Computed values

| Compound | Space group | Case | Method | Remark | Result |
|---|---|---|---|---|---|
| magnesia | Fm-3m, no. 225 | H_i, most stable configuration of each charge state | DFT-HSE06 | not checked against measurements | variation in defect formation energy with Fermi level at the top of the valence band, charge state +1, isotropic volume change of -1.5% 75 meV; variation in defect formation energy with Fermi level at the top of the valence band, charge state +1, isotropic volume change of +1.5% -74 meV; formation energy shift for q = +1 at E_F = E_V under -2% in-plane biaxial strain on (001), energetically preferred orientation 174 meV; formation energy shift for q = +1 at E_F = E_V under +2% in-plane biaxial strain on (001), energetically preferred orientation -122 meV; ΔE_form (-1% strain, uniaxial stress ∥ [110], q = +1, E_F at VBM, most stable orientation) 45 meV; ΔE_form (+1% strain, uniaxial stress ∥ [110], q = +1, E_F at VBM, most stable orientation) -10 meV |
| diamond cubic Si | Fd-3m | Ga on Si's site next to a vacancy of Si, net spin 1 μB at charge 0 and 2 μB at charge -1 | DD-r²SCAN | the spin is unsure; from an extrapolated curve; such barriers missed their lab check, and real ones can be far lower | classical electron capture barrier at charge 0 from the configuration coordinate diagram 0.16 eV; classical hole-capture energy barrier from the crossing of the configuration-coordinate curves, initial charge -1 0.69 eV |
| diamond-cubic Ge | Fd-3m | In migration by the interstitial mechanism, path: the lowest for long-range travel, charge +1 | DFT-HSE06 | - | activation energy for migration 1.31 eV |
| gas-phase reaction WO(NMe2)4 → W(O)H(NMe2)3 + MeN=CH2 | - | - | r²SCAN-D4//PBE0-D3(BJ) | not checked against measurements | ΔH(298 K) of reaction 128.7 kJ mol⁻¹ |
| the aqueous cleavage of the Ga-O bond of Ga(OH)2(H2O)-OSn(OH)3 (a cluster model of an oxide of In, Ga, Zn or Sn, such as IGZO or ITO) by H2O2 (keeping its O-O bond) | - | 3 further explicit waters, etchant at 1 mol/L, a path on which the metal first binds the new group | r²SCAN-D4/SMD//B3LYP-D4 | this method missed its lab check; includes the metal's uptake of water; the metal may hold too few waters; forms with a further bridge, which can be much lower, were left out | G_rel of the reactant complex (RC) at 25 °C, with the infinitely separated reactants set to zero -66.3 kJ mol⁻¹; Gibbs free energy of the first transition state (Ga-O bond formation and H transfer) relative to the separated reactants at 25 °C -31.5 kJ mol⁻¹; G_rel of the intermediate after coordination of a new non-water ligand to the metal and before bond cleavage (25 °C, reference: separated reactants) -73.9 kJ mol⁻¹; ΔG_TS2 relative to the free reactants (Ga-O breaking, T = 25 °C) -14.2 kJ mol⁻¹; ΔG of the product complex vs. separated reactants (25 °C) -40.6 kJ mol⁻¹ |
| cobalt | P6_3/mmc, no. 194 | cleavage through a sheet of V on Co sites in the (0001) plane, 4.78 V atoms/nm² (1 per 4 primitive surface cells), charge-neutral supercell, cleaved between atomic layers 1.98 Å apart | RPBE on rescaled PBEsol geometries | the same calculation in PBEsol missed its lab check | E_seg per V atom (bulk → relaxed cleavage surface, negative values weaken cohesion) 0.17 eV; relative change in relaxed work of separation with respect to the pure crystal 3.3 % |
| bixbyite indium(III) oxide | - | Ga_In, charge 0, on the In site with 6 O at 2.18 Å, atom: O with 1 Ga at 2.05 Å and 3 In at 2.15 to 2.23 Å, 2.0 Å from the defect | r²SCAN ΔSCF | such values missed their lab check | O 1s binding energy shift with respect to the pristine bulk -0.07 eV; initial-state contribution to the O 1s core-level shift relative to the perfect crystal -0.05 eV; final-state term of the O 1s CLS (referenced to the defect-free bulk) -0.02 eV |
| a-In–Ga–Zn–O with cation ratio In:Ga:Zn = 1:4:1 | - | Ga atom (bonded to 4 O; 3.77 Å from the defect) at an O vacancy holding one H (charge +1; as H on metal; the missing O was bonded to 1 In and 2 Ga; nearest metals Ga at 1.9 Å, In at 2.5 Å, Ga at 2.9 Å, Ga at 2.9 Å and Ga at 3.3 Å) | DFT-r2SCAN | not checked against measurements; a learned potential made the glass; without the cell's charged background, about 0.2 eV higher per unit of positive charge; with the core hole its sign may differ | Ga 1s XPS binding energy shift (initial-state approximation) referenced to the mean of all Ga sites in the defect-free film 0.37 eV; initial-state Ga 1s core-level binding energy shift relative to the same atom in the defect-free structure 0.05 eV |
| ordered Hf0.5Zr0.5O2 | P-1, no. 2 | Zn_Zr, atomically ordered alloy, growth limit most favourable to defect formation, zinc and zirconium chemical potentials of -2.18 and -9.04 eV, respectively, measured from the elements | r²SCAN with HSE06 band edges + a polaron self-interaction correction | not checked against measurements | formation energy at the VBM for charge state -1 4.91 eV |
| gaseous SnMe3(CH2tBu) | - | name: trimethyl(neopentyl)tin | ωB97M-V//ωB97X-D3(BJ) | - | C 2p character of the orbital vacated on vertical ionization 70 %; Sn 5p character of the orbital vacated on vertical ionization 17 %; H 1s character of the orbital vacated on vertical ionization 8 %; RMS radius of the orbital vacated by vertical ionization 2.1 Å |
| amorphous InGaZnO4 of low density (4.75 g/cm³) | - | O atom (bonded to 2 Ga and 1 Zn at 1.85 to 1.93 Å), defect-free, quenched sample 1 | r²SCAN with semicore states | such values missed their lab check; a learned potential made the glass | ¹⁷O NMR quadrupolar coupling parameter C_Q 4.51 MHz |
| plasma-free ALD of Mo metal on Mo(110) by successive pulses of Mo(C6H6)2, CH3CH2I and H2 | - | doses: 10 Pa for 2 s then 100 Pa for 10 s then 100 Pa for 10 s, with 5 s purges | a mean-field microkinetic model on r²SCAN+rVV10//rev-vdW-DF2 (worse than guessing on published processes) | this model missed its lab check; the model has no sink for the precursor's carbon, so any that stays limits growth; self-limited growth, with solid MoC favoured; may be a numerical spike | net growth per cycle of molybdenum at a deposition temperature of 100 °C 7.8 atoms/nm² |
| GaN (wurtzite), Sr content 25% and Zr content 25% of cation sites | - | σ = 0, monodomain, single SQS configuration, Ga24Sr12Zr12N48 | r²SCAN+rVV10 | not checked against measurements | C11 178 GPa; C12 103 GPa; C13 90 GPa; C33 147 GPa; C44 52 GPa |
| BF_ads → B_ads + F_ads on the (111) surface of iridium | - | - | r²SCAN+rVV10//rev-vdW-DF2 | the same calculation in rev-vdW-DF2 missed its lab check | activation barrier relative to the adsorbed reactant 2.61 eV |
| Si–Cr pair (neutral atoms, isolated) | - | ΔE = E_pair − ΣE_atom, lowest electronic state identified | scalar-relativistic LDA | not checked against measurements | interatomic potential energy U(r) at r = 1 Å 60.52 eV; interatomic potential energy U(r) at r = 1.1 Å 36.80 eV; interatomic potential energy U(r) at r = 1.2 Å 22.45 eV; interatomic potential energy U(r) at r = 1.3 Å 13.60 eV; interatomic potential energy U(r) at r = 1.4 Å 7.823 eV; interatomic potential energy U(r) at r = 1.5 Å 4.031 eV |
| Si3H8* + F* -> SiH3SiH2SiH2* + HF* step on the Si-terminated tetragonal MoSi2(112) slab | - | - | RPBE//rev-vdW-DF2 | - | E_act vs. separately adsorbed reactants 2.16 eV |
| a free-standing (111) film of 5 cation layers cut from polar orthorhombic (Pca21) HfO2 | - | polar axis c, 1×2 cell, with 3 × (F⁻ added on the positive face and O replaced by F on the negative face) per 90 Å² cell | r²SCAN+rVV10 | not checked against measurements | mean cation–F bond length for 2-coordinate F on the positively polarized surface 2.15 Å; mean Bader partial charge on fluorine atoms bridging 2 cations at the face toward which the polarization points -0.77 e; mean cation–O bond length for 2-coordinate O on the positively polarized surface 2.00 Å; mean Bader partial charge on oxygen atoms bridging 2 cations at the face toward which the polarization points -1.27 e; mean cation–O bond length for 3-coordinate O on the positively polarized surface 2.17 Å; mean Bader partial charge on oxygen atoms bridging 3 cations at the face toward which the polarization points -1.32 e |
| gaseous TMDSO | - | name: 1,1,3,3-tetramethyldisiloxane | CCSD(T)//ωB97X-D3(BJ) | - | vertical IE 10.33 eV; ionization energy (adiabatic) 9.48 eV |
| freestanding Al2O3 thin film with (100) surfaces and 6 cation layers derived from the bulk θ structure (C2/m) | - | -2% biaxially strained bare slab, indexed to a 11.8 × 2.9 × 5.6 Å cell | HSE06 on r²SCAN+rVV10 geometries | this method missed its lab check; the k-mesh can miss a band edge | bulk-referenced ionization potential (average of the two surfaces) 7.93 eV |
| a-In–Ga–Zn–O with cation ratio In:Ga:Zn = 5:1:6 | - | In atom (neighbours O at 2.13, 2.15, 2.16, 2.23, 2.30 and 2.35 Å; nearest metal Zn at 3.01 Å; 4.98 Å from the defect) at an O vacancy (charge +1; the missing O was bonded to 2 In and 2 Zn; nearest metals In at 1.7 Å, In at 2.1 Å, Zn at 2.4 Å, Zn at 2.7 Å and Zn at 2.9 Å) | HSE06 on r²SCAN geometries | a learned potential made the glass; it may ionize in a larger cell; this form is never the stable one in HSE06 | s-projected atomic spin population (PAW sphere) 0.002 electrons; p-orbital spin population in the atom's PAW sphere 0.001 electrons; spin-up minus spin-down d occupation in the atom's PAW sphere 0.001 electrons |
| (001)-oriented polar orthorhombic Hf0.5Zr0.5O2 (space group Pca2_1) between short-circuited (110)-oriented molybdenum electrodes | - | 8 cation planes thick, ordered alloy, bcc Mo strained to fit the film, abrupt single-domain model, polarization counted from cubic fluorite, with W in place of all the outermost cations and 1 O added for each outermost cation at its top interface, polarized away from the top interface, at the interface that the polarization points toward | r²SCAN+rVV10 | not checked against measurements; the film became distorted at an interface; the film reconstructed here | area-normalised count of contacts from film zirconium to electrode molybdenum 13.9 per nm²; minimum distance between Zr in the film and Mo in the electrode 2.82 Å; mean contact distance between the film's zirconium and the electrode's molybdenum atoms 3.21 Å |
| wurtzite GaN | P63mc | Al on Ga's site next to interstitial H, charge -1, atom: Ga with 1 H at 1.84 Å and 4 N at 1.97 to 2.03 Å, 1.8 Å from the defect | DFT-r2SCAN | - | QTAIM atomic charge of Ga in the ground state 1.63 e; defect-induced change in the Bader charge on gallium 0.02 e |
| the reaction Ru(Me-amd)2(CO)2* → Ru(CH3NC(CH3)NCH2)(Me-amd)(CO)2* + H* on Ru(10-11) | - | Me-amd: N,N'-dimethylacetamidinate | r²SCAN+rVV10//rev-vdW-DF2 | this method puts whole depositions too far uphill | reaction energy for separately adsorbed reactants and products -0.70 eV |
| gas-phase dissociative electron attachment e⁻ + Hdmae → NMe2 + CH2CH2OH⁻ | - | parent molecule: 2-dimethylaminoethanol | CCSD(T)//ωB97X-D3(BJ) | not checked against measurements | thermodynamic threshold (T = 0 K) 2.80 eV |
| SiPh(OMe)3 adsorbed on α-cristobalite SiO2(101) with 2.4 OSiMe3 and 2.4 OH per nm² | - | intact molecule, surface coverage 0.61 nm^-2 | rev-vdW-DF2//r²SCAN+rVV10 | not checked against measurements; one of several forms of this termination | E_slab+ads − E_slab − E_ads,free -0.75 eV |
| second transition state in the aqueous cleavage of the Si-O bond of Si(CH=CH2)(OH)2-OSiH3 (a cluster model of a low-k film or a silane's monolayer) by water (helped by H3PO4) | - | 3 further explicit waters, etchant at 1 mol/L, associative path; at this point: H transfer | ωB97M-V/SMD//B3LYP-D4 | - | WBI(Si–O_leaving) 0.50; intrinsic atomic orbital partial charge on the central silicon atom 1.75 e; leaving O atom charge (IAO) -0.99 e |
| organosilicate glass (SiCOH) with 25% of its bridges as Si-CH2-Si (Si32C16O48H32 model) | - | one HF molecule, one amorphous cell, at the diffusion path's bottleneck, nearest atom 2.26 Å from its center in the gas-free matrix, minimum penetrant–matrix distance H–H 1.99 Å | transition-state theory on r²SCAN+rVV10 | not checked against measurements; the glass is a bond-switching model; may hold only below about 10^2 Pa; uncertain by an order of magnitude or more; a real film may be far more permeable | decimal logarithm of the permeability P (mol m⁻¹ s⁻¹ Pa⁻¹) of that simulation cell in the dilute-gas limit at 25 °C -9.6 |
| Hf0.5Zr0.5O2:Ti (Pca2₁, Ti on 12.5% of cation sites) | - | (001)-oriented film, ε = +2% (biaxial), one Hf14Zr14Ti4O64 special quasirandom structure, monodomain, x1 along the long cell axis, x3 along P referenced to fluorite | DFT (LDA) | not checked against measurements | substrate-clamped piezoelectric constant d33,f in the out-of-plane direction -7.89 pm/V |
| zincite (zinc(II) oxide) | - | V_O-Cu_Zn, in the q = -1 charge state | DFT-r2SCAN | - | O Bader charge averaged over 2 atoms located 3.6 Å from the center of the defect -1.27 e; O Bader charge averaged over 2 atoms located 3.7 Å from the center of the defect -1.27 e |
| unsupported (100) slab of rutile SnO2 (space group P42/mnm) containing 6 cation layers | - | double-sided adsorption, 2 HCl per side per (2×1) cell of 30 Å² | r²SCAN on r²SCAN+rVV10 geometries | not checked against measurements; sensitive to the arrangement of H | absolute value of the vacuum-level discontinuity across the film 0.00 eV |
| Ru2Al3 | I4/mmm | interstitial O | DFT-PBEsol | not checked against measurements | formation energy relative to the most stable O site in the extreme Ru-rich limit, where a native defect has zero formation energy 0.00 eV; formation energy relative to the most stable O site in the extreme Al-rich limit, where a native defect has zero formation energy 1.54 eV; E_f − E_f,min for O sites at mid-range chemical potentials 0.45 eV |
| F⁻ attack on SiH3-OH with Si–O bond breaking in aqueous medium | - | plus 3 explicit H2O, etchant conc. 1 M, proceeding associatively | ωB97M-V/SMD//B3LYP-D4 | this method missed its lab check; rough, as its top isn't a saddle | Gibbs energy of activation at 25 °C taken as the largest increase from the reactants or any preceding minimum 82.8 kJ mol⁻¹; log10 k (Eyring, per bond, k in s⁻¹, 25 °C, 1 M etchant) -1.7; base-10 logarithm of the second-order rate constant per bond in L/(mol·s) from the Eyring equation at 25 °C and infinite dilution -1.7 |